{"compound": "SrPd2P4(100) slab", "space_group": "I4/mmm, #139", "system": "10.3 Å thick film", "method": "HSE06", "remark": "doubtful: it includes the strain energy of another functional's geometry", "surface energy [J/m²]": 0.5}
{"compound": "Fe6Co2Pd3Ni", "space_group": "P4mm, #99", "method": "PBEsol", "density of states within about 0.4 eV of the Fermi level [states/eV per atom]": 0.846, "spin polarisation near the Fermi level [%]": -56.54, "largest spin moment on one atom [μB]": 2.971}
{"compound": "cubic titanium monocarbide", "system": "Cr-on-Ti substitution (CrTi), substituted fraction x = 1/16", "method": "PET-OMat-S (machine-learned potential)", "substitution energy [eV]": 2.0}
{"compound": "Sc2PtPd", "system": "(110)-oriented slab, ~9 Å thick, outermost Pd replaced by Li", "method": "mBEEF", "density of states within about 0.2 eV of the Fermi level [states/eV per atom]": 0.806}